Computed values

When the InSb/InAs$_{1-x}$Sb$_x$ (x = 0.875) heterojunction, (001) orientation, at the in-plane lattice constant of InSb is calculated with HSE06+SOC (remark: a layer has next to no gap), the conduction-band edge of InAs$_{0.125}$Sb$_{0.875}$ above that of InSb is -0.180 eV, the valence-band edge of InSb above that of InAs$_{0.125}$Sb$_{0.875}$ is 0.00683 eV, the computed band gap E$_g$ of InSb is 0.0771 eV and the computed band gap E$_g$ of InAs$_{0.125}$Sb$_{0.875}$ is -0.0965 eV.
We ran r2SCAN+rVV10 on a trigonal La$_2$O$_3$(0001)/InGaO$_3$(0001) junction and found that its W$_{sep}$ is 1.16 J/m^2, its shortest interatomic distance across the interface is 1.84 Å and its interfacial dipole is 0.633 eV.
We ran r2SCAN+rVV10 on F-43m InP(110) on I-42d CuGaSe2(101) and found that its W$_{sep}$ is 0.645 J/m^2, its shortest interatomic distance across the interface is 2.29 Å and its interfacial dipole is -0.313 eV.
When an Yb(100)/TaN(10$\bar{1}$1) [P$\bar{6}$2m] junction is calculated with r2SCAN+rVV10, the W$_{sep}$ is 2.27 J/m^2, the shortest interatomic distance across the interface is 2.43 Å and the contact potential difference is -1.39 eV.
When tetragonal TlLaF$_4$ (No. 123) is calculated with r2SCAN, the computed minimum direct band gap is 4.65 eV.
We ran r2SCAN+rVV10 on Pa-3 MgTe2(100) on Fm-3m BaSe(100) and found that its W$_{sep}$ is 0.344 J/m^2, its shortest interatomic distance across the interface is 3.06 Å and its interfacial dipole is 0.755 eV.
When a (111)-oriented cubic pyrochlore Ca$_2$Nb$_2$O$_7$ surface is calculated with r2SCAN, the γ$_{surf}$ is 1.36 J/m^2.
We ran r2SCAN+rVV10 on Rh(111) on top of Li$_3$PO$_4$(110) (remark: this method failed a lab check: a work of adhesion's change between two substrates) and found that its W$_{sep}$ is 0.740 J/m^2, its adhesion work (no more than twice the surface energy of the metal) is 0.744 J/m^2 and its Young's contact angle is 136 °.
We ran r2SCAN+rVV10 on Pm-3m YPt3(100) on Fm-3m NdS(100) and found that its W$_{sep}$ is 2.93 J/m^2, its shortest interatomic distance across the interface is 2.99 Å and its contact potential difference is 2.90 eV.
When a Re(0001) contact on ScAlO$_3$(100) is calculated with r2SCAN+rVV10 with HSE06 band edges (remark: this method failed a lab check: a barrier's change between two metals on one substrate), the φ$_{Bn}$ is 2.25 eV and the φ$_{Bp}$ is 4.29 eV.
We ran r2SCAN+rVV10 with HSE06 band edges on a ZrSiSe(001) contact on BaTiF$_6$(10$\bar{1}$0) (remark: this method failed a lab check: a barrier's change between two metals on one substrate) and found that its φ$_{Bn}$ is 0.719 eV and its φ$_{Bp}$ is 5.92 eV.
We ran r2SCAN+rVV10 with HSE06 band edges on a Cu(111) contact on As$_2$O$_5$(101) (remark: this method failed a lab check: a barrier's change between two metals on one substrate) and found that its φ$_{Bn}$ is 0.857 eV and its φ$_{Bp}$ is 2.93 eV.
When an IrSi(010)/V$_2$AlC(10$\bar{1}$0) junction is calculated with r2SCAN+rVV10, the W$_{sep}$ is 2.44 J/m^2, the shortest interatomic distance across the interface is 1.97 Å and the contact potential difference is 0.692 eV.
We ran r2SCAN+rVV10 on a SnO(001)/SrMoO$_4$(001) junction and found that its W$_{sep}$ is 0.447 J/m^2, its shortest interatomic distance across the interface is 3.15 Å and its interfacial dipole is -0.0856 eV.
We ran r2SCAN+rVV10 on an AlInP$_2$(112) [zincblende (110)]/BaSnO$_3$(110) junction, lattice match 3 and found that its W$_{sep}$ is 1.61 J/m^2, its shortest interatomic distance across the interface is 1.80 Å and its interfacial dipole is 1.20 eV.
We ran HSE06+SOC on the Al$_x$Ga$_{1-x}$N (x = 0.1875)/In$_x$Ga$_{1-x}$N (x = 0.125) heterojunction, (0001) orientation, at the in-plane lattice constant of In$_{0.125}$Ga$_{0.875}$N and found that its conduction-band edge of In$_{0.125}$Ga$_{0.875}$N above that of Al$_{0.1875}$Ga$_{0.8125}$N is -0.489 eV, its computed band gap E$_g$ of Al$_{0.1875}$Ga$_{0.8125}$N is 3.35 eV and its computed band gap E$_g$ of In$_{0.125}$Ga$_{0.875}$N is 2.69 eV.